ScV2Ni2N5 (scandium vanadium nickel nitride) [#65] by MACE-MPA-0 (machine-learned potential) (remark: doubtful: the cell and its end members may not have kept one structure) -> enthalpy of mixing ΔH_mix from the P4/mmm end members ScV4N5 and ScNi4N5 -105.7 meV atom⁻¹